tetragonal GeO2 in I41/amd was studied in DFT-PBE, where its ΔH_f equals -1.40 eV/atom. In experiments on GeO2 (phase not stated), the formation enthalpy is -580 kJ/mol (298 K). An atomically thin sheet of SnSe (on the lattice of GeSe) was studied in DFT-PBEsol, where its ionisation energy equals 4.11 eV. Within DFT-r2SCAN, cubic perovskite CsGeCl3 is found to have a cell volume per atom of 29.2 Å³ per atom. Within DFT-PBE, monoclinic CdZn5O6 in Cm (+2% uniaxial strain along [100], other dimensions held) is found to have a calculated direct gap E_g,dir of 0.387 eV. Within MACE-MPA-0 (machine-learned potential), hexagonal TiTaSi2 in P-6m2 (+2.4% uniaxial strain along [001]) is found to have a cell volume per atom of 15.5 Å³ per atom. ZrNb2MoN4 in P2/m (on the lattice of TiNb2MoN4) was studied in WC, where its electronic density of states near the Fermi level (within about 0.2 eV) equals 0.273 states/eV per atom. orthorhombic Nb2CSi in Pmmn (at 8 GPa) was studied in PET-OMAD-S (machine-learned potential), where its cell volume per atom equals 13.3 Å³ per atom. triclinic SiGeSeS3 in P1 was studied in HSE06@PBE, where its calculated direct gap E_g,dir equals 3.169 eV. rhombohedral ZnHgSSe in R3m was studied in PW91, where its electron effective mass m* equals 0.04 m0. Within r2SCAN+rVV10, triclinic PtSSe in P1 (remark: doubtful: it includes the strain energy of another functional's geometry) is found to have an E − E(C2/m ordering) of 2.075 meV per atom. Within DFT-PBE, tetragonal MgPb in P4/mmm (+2.4% biaxial strain in the (001) plane) is found to have a cell volume per atom of 26.5 Å³ per atom. orthorhombic Zr2NbCN2 in Immm was studied in PET-MAD-S 1.6 (machine-learned potential), where its cell volume per atom equals 12.0 Å³ per atom.